{"formula": "Pd2YSi2", "sg": "I4/mmm", "xc": "r²SCAN", "formation energy [eV atom⁻¹]": -0.98}
{"formula": "Cu2ZnSnSe2S2", "sg": "C2", "xc": "r²SCAN", "r2SCAN full-QHA average linear CTE at room temperature [ppm/K]": 10.3, "absolute ratio of negative- to positive-Grüneisen mode contributions to thermal expansion at room temperature, calculated with r²SCAN [%]": 9, "adiabatic temperature rise per unit pressure at room temperature from r2SCAN [K/GPa]": 4.86}
{"formula": "Ga3Co2Tm", "sg": "Cmcm", "case": "(130) slab", "xc": "r²SCAN", "WF [eV]": 4.12}
{"formula": "Cu2GeO3", "sg": "Cmc2_1", "case": "(100) slab", "xc": "r²SCAN", "surface formation energy [J m⁻²]": 0.46}
{"formula": "HgBeTe2", "sg": "I-42d", "case": "temperature: 300", "xc": "Boltzmann equation in the hybrid HSE06", "average κL at room temperature (HSE06, BTE) [W/mK]": 2.31, "lattice contribution to the thermal conductivity at room temperature, minimized over direction (Boltzmann equation, HSE06 hybrid functional) [W/mK]": 2.17, "HSE06 Boltzmann-transport lattice thermal conductivity anisotropy (highest/lowest direction) at room temperature": 1.10, "avg. phonon linewidth/frequency (300 K, BTE, HSE06) [%]": 1.90, "wave-like tunneling fraction of κL at room temperature from the Boltzmann transport equation with HSE06 [%]": 3.00}
{"formula": "NiRe", "sg": "P4/mmm", "case": "(100) slab", "xc": "r²SCAN", "WF [eV]": 4.83}
{"formula": "Sc4BiTe3", "sg": "I4/mmm", "xc": "r²SCAN+rVV10, with independent particles", "extinction coefficient κ of the film at a wavelength of 365 nm": 1.49, "film refractive index at 365 nm": 2.68}
{"formula": "Zn2CdMg2Se5", "sg": "Cmc2_1", "xc": "r²SCAN+rVV10", "V/N [A^3/atom]": 25.0}
{"formula": "AlFe3Y2", "sg": "R-3m", "case": "(10-11) slab", "xc": "r²SCAN", "WF [eV]": 2.55}
{"formula": "ReZr5", "sg": "C2/m", "xc": "r²SCAN", "formation energy [eV atom⁻¹]": -0.08}
{"formula": "TiZnGa2", "sg": "P4/mmm", "xc": "linear response in r²SCAN", "electron-phonon coupling constant": 0.18}
{"formula": "CuAl3Sb2Te2", "sg": "P-4m2", "xc": "HSE06 with spin-orbit coupling where it matters, over all directions", "CBM effective mass [m₀]": 0.25}
{"formula": "barium indate", "sg": "Ima2", "xc": "r²SCANh", "formation energy [eV atom⁻¹]": -2.32}
{"formula": "beryllium diboride", "sg": "Cmcm", "xc": "r²SCAN, from the optical spectrum", "intraband plasma frequency [eV]": 5.27}
{"formula": "SnMnTl2Te4", "sg": "I-42m", "xc": "r²SCAN", "formation energy [eV atom⁻¹]": -0.40}
{"formula": "MoTeSe", "sg": "P-3m1", "xc": "strained cells' levels (r²SCAN, without spin-orbit coupling)", "hole deformation potential Ξh [eV]": 3.4}
{"formula": "bismuth sulfate", "sg": "R-3", "xc": "HSE", "net spin moment [μB per atom]": 0.00}
{"formula": "Ti3O", "sg": "P-31c", "xc": "r²SCAN", "theoretical energy band gap [eV]": 0.00}
{"formula": "ZnTi2Ge3", "sg": "Amm2", "xc": "GGA-PBEsol", "D_calc [g/cm^3]": 6.84, "ΔE vs. competing phases [meV/atom]": 24, "density of states at the Fermi energy [per eV per atom]": 0.51}
{"formula": "Y2Pb2O7", "sg": "Fd-3m", "xc": "r²SCAN", "D_calc [g/cm^3]": 7.70, "ΔE vs. competing phases [meV/atom]": -34, "cohesive energy (E_coh) [eV atom⁻¹]": 5.36}
{"formula": "TlHg6", "sg": "P4/mmm", "xc": "r²SCAN", "D_calc [g/cm^3]": 11.66, "ΔE vs. competing phases [meV/atom]": 30, "cohesive energy (E_coh) [eV atom⁻¹]": 0.68, "density of states at the Fermi energy [per eV per atom]": 0.24}
{"formula": "orthorhombic strontium zirconate", "sg": "Pnma", "xc": "PBE0, of the electrons alone, at long wavelengths", "index of refraction (n)": 1.999, "birefringence": 0.007}
{"formula": "Ni3Ta2S8", "sg": "Pbam", "xc": "perturbation theory (r²SCAN)", "ion-clamped dielectric constant passed to AMSET": 12.5}
{"formula": "Zn3Sn2O7", "sg": "Cmc21", "xc": "r²SCAN", "incompressibility [GPa]": 184}